| compound | symmetry | system | method | result |
|---|---|---|---|---|
| Gd<sub>3</sub>W<sub>2</sub>P<sub>3</sub>N<sub>12</sub> | Ia-3d | - | hybrid DFT (HSE06) | calculated band-gap energy 1.19 eV |
| Y<sub>3</sub>Se<sub>4</sub> | Cmmm | - | r2SCAN+rVV10 | current spin polarisation (positive for majority spin) 0.00 %; square root of the Fermi-surface average of v_F² 7.54 10⁵ m/s; ħω_p (minimum over directions) 3.16 eV; bulk resistivity times mean free path, ρ<sub>0λ</sub> 28.4 10⁻¹⁶ Ω m²; (ρλ)_min (best transport axis) 25.6 10⁻¹⁶ Ω m²; ρλ along the worst axis 34.3 10⁻¹⁶ Ω m² |
| KBaBi | F-43m | (331) surface | DFT (r2SCAN) | surface formation energy 0.34 J m⁻² |
| La<sub>2</sub>GaN<sub>3</sub> | Pnma | spin polarisation off | r2SCANh | calculated band-gap energy 1.44 eV |
| KMoO<sub>2</sub>F | P3<sub>1</sub>21 | - | r2SCAN+rVV10 | heat of formation -2.40 eV/atom |
| Cu3Sn2Si3P6 | I-43m | - | DFT (r2SCAN) | bulk modulus K 82 GPa |
| GaRbSi7Te12 | P1, triclinic | temperature: 300 | Boltzmann equation in r2SCAN | average phonon broadening relative to mode frequency at 300 K from the BTE with the r2SCAN functional 11.12 % |
| Na<sub>5</sub>C<sub>4</sub>S<sub>2</sub> | Cmcm | - | PBEsol with the coupling to phonons | γ 5.11 mJ/(mol K²) |